Simulation summary

DFT (r2SCAN) run on Pd2CuCd (P4/mmm) finished: shear modulus = 42 GPa, Young's modulus = 116 GPa
hybrid DFT (HSE06) run on Fe2Ca11N10 (Cm) finished: calculated band gap = 1.60 eV